Computed values

Crystal & Space group & System & lab value & Functional & Remark & γ$_{surf}$ [J/m²] \\
\hline
EuGe2-type BaSi$_{2}$ & - & (11-20) surface, 6.1 Å film & - & PBEsol & - & 0.72 \\
WC-type NbN & P-6m2, no. 187 & (11-20) surface, 14.6 Å film & - & MACE-MPA-0 (machine-learned potential) & - & 2.40 \\
Cd2Zn3Se4Te & Imm2 & (100) surface, 8.5 Å film & - & LAK & doubtful: it includes the strain energy of another functional's geometry & 0.35 \\
MoGeSi & Cmcm, no. 63 & (001) surface, 7.0 Å film & - & SevenNet-0 (machine-learned potential) & - & 0.94 \\
ordered Ge$_{0.5}$Si$_{0.5}$O$_{2}$ & Pmn2$_{1}$, no. 31 & (100) surface, 8.3 Å film & - & PET-OMAD-S (machine-learned potential) & - & 2.22 \\
K$_{2}$Te & Fm-3m, no. 225 & (111) surface, 14.3 Å film & - & r2SCAN & - & 0.16 \\
ordered Sn$_{0.5}$Ge$_{0.5}$Te & Cm, no. 8 & (010) surface, 8.5 Å film & - & CHGNet 0.3.0 (machine-learned potential) & - & 0.11 \\
bronze-phase TiO$_{2}$ & - & (110) surface, 10.6 Å film & TiO2 (rutile, P42/mnm): mean surface energy = 2.2 J/m² (surface enthalpy) & PBEsol+U & doubtful: it includes the strain energy of another functional's geometry & 0.78 \\
InGaAsSb & P3m1, no. 156 & (11-20) surface, 6.6 Å film & - & SevenNet-l3i5 (machine-learned potential) & - & 0.40 \\
CaYAsS & P4/mmm & (110) surface, 11.4 Å film & - & SevenNet-l3i5 (machine-learned potential) & - & 0.53 \\
δ′-Ti$_{2}$N & - & (110) surface, 5.8 Å film & - & PBEsol & - & 3.00 \\
antifluorite Be$_{2}$B & - & (111) surface, 10.6 Å film & - & r2SCAN & doubtful: it includes the strain energy of another functional's geometry & 1.85 \\
ordered Sb$_{2}$Te$_{1.5}$Se$_{1.5}$ & Cm, no. 8 & (010) surface, 8.3 Å film & - & LDA & - & 0.45 \\
MoN & I4/mmm & (110) surface, 6.0 Å film & - & PBE & - & 1.63 \\
ordered Hf$_{0.5}$Zr$_{0.5}$O$_{2}$ & P2$_{1}$/m, no. 11 & (010) surface, 3.6 Å film & - & SevenNet-l3i5+D3(BJ) (machine-learned potential) & - & 1.16 \\
Al5GaSb6 & Cm & (010) surface, 13.2 Å film & - & r2SCAN & - & 0.67 \\